First-principles data

1. ZnV2O6 (zinc metavanadate) [C2], hafnium incorporated on the vanadium sublattice (Hf_V), on 1 of 8 sublattice sites: PBE (remark: doubtful) substitution energy E_sub 0.1 eV
2. WSSe [R3m]: PBE+D3(BJ) electron band mass 0.49 mₑ
3. cubic perovskite MoBaO3 [Pm-3m], neutral oxygen vacancy (V_O), 40-atom supercell: PBEsol N(E) within ~0.4 eV of EF 0.407 states/eV per atom
4. Cu2SrGe2 [I4/mmm]: PBEsol N(E) within ~0.2 eV of EF 0.313 states/eV per atom
5. AlIn5N2Sb4 [Pm]: PBEsol N(E) within ~0.4 eV of EF 0.185 states/eV per atom
6. SnSi2CGe2 [Imm2], (100) surface, 5.4 Å film: PET-OMat-S (machine-learned potential) surface formation energy 0.6 J/m²
7. Al2CuAg(010) slab [Cm], film thickness 4.4 Å: PBE (remark: doubtful) N(E) within ~0.2 eV of EF 0.343 states/eV per atom
8. SnZrS4 [P2/m], two-dimensional crystal, 1L: HSE06 E_vac − E_CBM 6.0 eV